Simulation summary

## CdS (R3m)
r²SCAN results
mass per unit volume: 4.711 g/cm³
mean NN distance: 2.547 Å
a-axis lattice constant: 4.163 Å
lattice constant c: 50.90 Å
closest interatomic contact involving cadmium: 2.546 Å
experimental value: CdS (wurtzite, zincblende): density 4.82 g/cm³ (300 K)